Calculated properties

GaMo4S4Te4 (I-4m2) by DFT (LDA) => density of states within about 0.4 eV of the Fermi level 0.607 states/eV per atom, spin polarisation near the Fermi level -5.09 %, largest spin moment on one atom 0.168 μB
C4Ta3Zr (Pmmm) by optB88-vdW => density of states within about 0.4 eV of the Fermi level 0.321 states/eV per atom
AgAu2Cu2Pd2 (C2/m), neutral point defect Va_Au, 28-atom cell by DFT-PBEsol => density of states within about 0.4 eV of the Fermi level 0.340 states/eV per atom
Ag2Au2BiSn (I4mm) by DFT-PBEsol => density of states within about 0.4 eV of the Fermi level 0.332 states/eV per atom
Hf5Ga3 (P63/mcm), neutral Ga interstitial, 32-atom cell by DFT (r2SCAN) => density of states within about 0.4 eV of the Fermi level 0.684 states/eV per atom
AlPdTiZn (F-43m), neutral point defect Pd_Zn, 32-atom cell by hybrid DFT (HSE06) => density of states within about 0.4 eV of the Fermi level 0.316 states/eV per atom
In5IrZr (P4/mmm) by DFT (LDA) => density of states within about 0.4 eV of the Fermi level 0.452 states/eV per atom
C2MoTa2V (P3m1), point defect W_V, 1 in 4 by hybrid DFT (HSE06) => density of states within about 0.4 eV of the Fermi level 0.338 states/eV per atom
AuInSn (Cm), neutral point defect Sn_i, 36-atom cell by HISS => density of states within about 0.4 eV of the Fermi level 0.287 states/eV per atom
MnPd8 (I4/mmm) by DFT (r2SCAN) => density of states within about 0.4 eV of the Fermi level 0.984 states/eV per atom, spin polarisation near the Fermi level -7.03 %, largest spin moment on one atom 4.111 μB
Cr4IrMo (F-43m), neutral point defect Ir_Cr, 24-atom cell by DFT-PBEsol => density of states within about 0.4 eV of the Fermi level 0.887 states/eV per atom
Hf3NbS8 (P-3m1) by r2SCAN+D3(BJ) => density of states within about 0.4 eV of the Fermi level 0.203 states/eV per atom